DFT results

When an ordered alloy with vanadium at a site fraction x = 1/16 on the ruthenium sublattice of ruthenium (space group P63/mmc) (neutral Ru15V cell of symmetry P-6m2, in tension along [0001], other stresses relaxed) is calculated with DFT-r2SCAN, the E_strain at tensile strain ε = 1% is 2.3 meV per atom, the E_strain at tensile strain ε = 2.5% is 14.1 meV per atom, the E_strain at tensile strain ε = 5% is 53.9 meV per atom, the E_strain at tensile strain ε = 7.5% is 114.9 meV per atom, the E_strain at tensile strain ε = 8.8% is 152.0 meV per atom and the E_strain at tensile strain ε = 10% is 192.6 meV per atom.

We ran DFT-PBEsol on iron (space group Im-3m) (in shear on (112) along [11-1], other stresses relaxed) and found that its elastic strain energy per atom at a shear strain of 1.4% is 0.6 meV per atom, its elastic strain energy per atom at a shear strain of 3.5% is 3.9 meV per atom, its elastic strain energy per atom at a shear strain of 7% is 15.6 meV per atom, its elastic strain energy per atom at a shear strain of 10.5% is 34.7 meV per atom, its elastic strain energy per atom at a shear strain of 14% is 59.3 meV per atom and its elastic strain energy per atom at a shear strain of 17.5% is 87.8 meV per atom.

When Pt2Si (space group I4/mmm) (in tension along [001], other stresses relaxed) is calculated with DFT-r2SCAN, the E_strain at tensile strain ε = 1% is 0.8 meV per atom, the E_strain at tensile strain ε = 2.5% is 5.1 meV per atom, the E_strain at tensile strain ε = 5% is 20.3 meV per atom, the E_strain at tensile strain ε = 7.5% is 44.3 meV per atom, the E_strain at tensile strain ε = 10% is 75.8 meV per atom and the E_strain at tensile strain ε = 12.5% is 114.8 meV per atom.

When tin disulfide (space group P-3m1) (1T polytype, in tension along [2-1-10], other stresses relaxed) is calculated with r2SCAN+rVV10, the E_strain at tensile strain ε = 15% is 127.7 meV per atom.

We ran DFT-r2SCAN on gallium oxide (space group R-3c) (corundum-type structure, in shear on (0001) along [1-100], other stresses relaxed) and found that its elastic strain energy per atom at a shear strain of 15.8% is 52.1 meV per atom, its elastic strain energy per atom at a shear strain of 17.5% is 61.8 meV per atom, its elastic strain energy per atom at a shear strain of 21% is 81.1 meV per atom, its elastic strain energy per atom at a shear strain of 24.5% is 100.4 meV per atom and its elastic strain energy per atom at a shear strain of 28% is 119.4 meV per atom.

We ran DFT-r2SCAN on palladium silicide (space group P-62m) (Fe2P-type structure, in tension along [0001], other stresses relaxed) and found that its E_strain at tensile strain ε = 1% is 0.3 meV per atom, its E_strain at tensile strain ε = 2.5% is 2.0 meV per atom, its E_strain at tensile strain ε = 5% is 8.1 meV per atom, its E_strain at tensile strain ε = 7.5% is 17.9 meV per atom and its E_strain at tensile strain ε = 10% is 32.4 meV per atom.

We ran DFT-r2SCAN on a periodically ordered alloy containing 1 Hf_W per 16 W lattice sites in tungsten (space group Im-3m) (neutral W15Hf cell of symmetry Pm-3m, in tension along [100], other stresses relaxed) and found that its E_strain at tensile strain ε = 1% is 2.1 meV per atom, its E_strain at tensile strain ε = 2.5% is 12.7 meV per atom, its E_strain at tensile strain ε = 5% is 47.1 meV per atom, its E_strain at tensile strain ε = 7.5% is 97.4 meV per atom, its E_strain at tensile strain ε = 10% is 158.8 meV per atom and its E_strain at tensile strain ε = 12.5% is 227.3 meV per atom.

When pentatitanium trisilicide (space group P63/mcm) (Mn5Si3-type structure, in tension along [2-1-10], other stresses relaxed) is calculated with DFT-r2SCAN (remark: run without spin, though a magnetic state lies lower at the highest stress), the E_strain at tensile strain ε = 15% is 206.9 meV per atom, the E_strain at tensile strain ε = 17.5% is 267.9 meV per atom, the E_strain at tensile strain ε = 20% is 332.0 meV per atom and the E_strain at tensile strain ε = 22.5% is 396.2 meV per atom.